amorphous Ga-Zn oxide (Ga:Zn = 2:1), O atom (bonded to 3 Ga; 3.21 Å from the defect) at interstitial H (charge -1; as a hydroxyl; nearest metals Ga at 2.4 Å, Ga at 2.4 Å, Ga at 2.7 Å, Zn at 2.8 Å and Ga at 3.1 Å) | LAK on r²SCAN geometries (remark: such values missed their lab check; a learned potential made the glass; metals trap two of the electrons; includes a lasting rearrangement of the glass) | ¹⁷O quadrupolar coupling constant C_Q: 5.33 MHz
amorphous 5:1:3 indium-gallium-zinc oxide, O atom (bonded to 3 In; to 4 In without the defect; 1.81 Å from the defect) at an O vacancy (charge +2; the missing O was bonded to 2 In and 1 Ga; nearest metals In at 1.4 Å, In at 2.5 Å, Zn at 2.9 Å, Ga at 3.0 Å and Zn at 3.3 Å) | HSE06 on r²SCAN geometries (remark: such values missed their lab check; a learned potential made the glass; includes a lasting rearrangement of the glass) | ¹⁷O quadrupolar coupling constant C_Q: 5.62 MHz
low-density a-InGaZnO$_{4}$ model with ρ = 5.24 g·cm⁻³, O atom (bonded to 1 In, 1 Ga and 1 Zn; 3.37 Å from the defect) at an O vacancy holding one H (charge -1; as H on metal; the missing O was bonded to 1 In, 1 Ga and 1 Zn; nearest metals Ga at 1.5 Å, Zn at 1.7 Å, In at 2.3 Å, Zn at 3.0 Å and Zn at 3.3 Å) | HSE06 on r²SCAN geometries (remark: such values missed their lab check; a learned potential made the glass; it may ionize in a larger cell; metals trap two of the electrons, and in HSE06 such forms are almost never as stable as charge +1) | ¹⁷O quadrupolar coupling constant C_Q: 5.04 MHz
amorphous ternary oxide containing gallium and zinc in a mole ratio of 1 to 1, O atom (bonded to 2 Ga and 1 Zn; 2.04 Å from the defect) at an O vacancy (charge +2; the missing O was bonded to 2 Ga and 1 Zn; nearest metals Ga at 2.0 Å, Ga at 2.1 Å, Zn at 2.1 Å, Ga at 2.2 Å and Ga at 3.2 Å) | LAK on r²SCAN geometries (remark: such values missed their lab check; a learned potential made the glass; includes a lasting rearrangement of the glass) | ¹⁷O quadrupolar coupling constant C_Q: 5.45 MHz
amorphous In-Ga-Zn oxide (In:Ga:Zn = 3:1:1), O atom (of a hydroxyl; neighbours In at 2.10 Å (which has 5 O), Zn at 2.24 Å (4 O), In at 2.28 Å (6 O); H at 0.975 Å; 0.97 Å from the defect) at interstitial H (charge -1; as a hydroxyl; nearest metals Ga at 2.5 Å, In at 2.6 Å, In at 2.7 Å, Zn at 2.8 Å and In at 2.8 Å) | DFT (r2SCAN) (remark: such values missed their lab check; a learned potential made the glass; it may ionize in a larger cell; metals trap two of the electrons, and in HSE06 such forms are almost never as stable as charge +1) | ¹⁷O quadrupolar coupling constant C_Q: -5.49 MHz | quadrupole asymmetry parameter η: 0.12
amorphous Ga$_{2}$O$_{3}$ (a-Ga$_{2}$O$_{3}$), O atom (neighbours Ga at 1.82 Å (which has 5 O), Ga at 1.92 Å (5 O), Ga at 1.98 Å (5 O); 2.2 Å from the defect) at an O vacancy (charge 0; the missing O was bonded to 3 Ga; nearest metals Ga at 1.4 Å, Ga at 1.5 Å, Ga at 2.8 Å, Ga at 3.2 Å and Ga at 3.3 Å) | LAK on r²SCAN geometries (remark: such values missed their lab check; a learned potential made the glass; the sign means little, as η is near 1) | ¹⁷O quadrupolar coupling constant C_Q: 2.34 MHz | quadrupole asymmetry parameter η: 0.97
amorphous 1:3:6 indium-gallium-zinc oxide, O atom (bonded to 4 Zn; 3.88 Å from the defect) at an O vacancy (charge +2; the missing O was bonded to 1 In, 1 Ga and 2 Zn; nearest metals Ga at 2.2 Å, Zn at 2.2 Å, Zn at 2.3 Å, In at 2.5 Å and Zn at 2.9 Å) | DFT (r2SCAN) (remark: such values missed their lab check; a learned potential made the glass) | ¹⁷O quadrupolar coupling constant C_Q: 1.58 MHz | quadrupole asymmetry parameter η: 0.63
amorphous 1:2:1 indium-gallium-zinc oxide, O atom (bonded to 2 Ga and 2 Zn; 4.00 Å from the defect) at an O vacancy (charge +2; the missing O was bonded to 1 In, 1 Ga and 1 Zn; nearest metals Zn at 2.5 Å, In at 2.8 Å, Ga at 2.9 Å, Ga at 3.2 Å and Zn at 3.3 Å) | DFT (r2SCAN) (remark: such values missed their lab check; a learned potential made the glass) | ¹⁷O quadrupolar coupling constant C_Q: -2.02 MHz | quadrupole asymmetry parameter η: 0.77